DFT results

## CHCHCHCCCHO on the (110) surface of molybdenum
r2SCAN+rVV10//rev-vdW-DF2 results
remark: the same calculation in rev-vdW-DF2 missed its lab check
formation energy (against CH4(g), H2O(g) and H2(g)): 4.79 eV

## N on O's site in amorphous In-Ga-Zn oxide (In:Ga:Zn = 4:2:3), at an O site originally bonded to In at 2.07 Å, In at 2.10 Å, In at 2.17 Å, Fermi level at the conduction band minimum, against ½N2 and ½O2
HSE06 (relaxed in HSE06) results
remark: a learned potential made the glass; not checked against measurements, and a related check on crystals missed; one site in one model
formation energy (charge +1): 5.30 eV
formation energy (charge 0): 4.67 eV
formation energy (charge -1): 4.32 eV

## adsorbed CHCHCHCC on the Si-terminated (111) surface of CoSi2 at a preadsorbed Si coverage of 16.1 atoms nm⁻², slab cell with a surface area of 1.12 nm²
rev-vdW-DF2 results
remark: this method missed its lab check on clean surfaces
formation energy (against CH4(g) and H2(g)): 7.38 eV
change in adsorption energy from the clean surface (positive if weaker): 0.64 eV

## Rh(cyclo[CCH2CH2CHCHCH2CH2CH]) adsorbed on Rh(211)
RPBE//rev-vdW-DF2 results
remark: the same calculation in rev-vdW-DF2 missed its lab check
formation energy (against Rh(s), CH4(g) and H2(g)): 8.69 eV

## CH3CH/C54-TiSi2(111) (Si-terminated)
rev-vdW-DF2 results
remark: this method missed its lab check
formation energy (against CH4(g) and H2(g)): 1.49 eV

## one added water molecule (whole or as two hydroxyls) in amorphous Ga-Zn oxide (Ga:Zn = 1:1), at a site beside a void where it rests at charge 0 as two hydroxyls, with O bonded to Zn at 2.10 Å, Zn at 2.16 Å, Ga at 2.16 Å, and O bonded to Ga at 1.88 Å, Zn at 2.17 Å, Zn at 2.44 Å, Fermi level at the conduction band minimum, against water vapour
HSE06 (relaxed in HSE06) results
remark: a learned potential made the glass; not checked against measurements, and a related check on crystals missed; without dispersion; one site in one model
formation energy (charge 0): -0.86 eV

## one added water molecule (whole or as two hydroxyls) in amorphous Ga-Zn oxide (Ga:Zn = 2:1), at a site beside a void where it rests at charge 0 as two hydroxyls, with O bonded to Zn at 1.99 Å, Zn at 2.00 Å, Zn at 2.18 Å, and O bonded to Zn at 2.01 Å, Zn at 2.04 Å, Ga at 2.12 Å, Fermi level at the conduction band minimum, against water vapour
DD-PBE0 results
remark: a learned potential made the glass; not checked against measurements, and a related check on crystals missed; without dispersion; one site in one model
formation energy (charge 0): -1.54 eV

## Nb(N(CH3)2)4 adsorbed on Si-terminated NbSi2(10-12)
RPBE//rev-vdW-DF2 results
remark: the same calculation in rev-vdW-DF2 missed its lab check
formation energy (against Nb(s), CH4(g), NH3(g) and H2(g)): 9.33 eV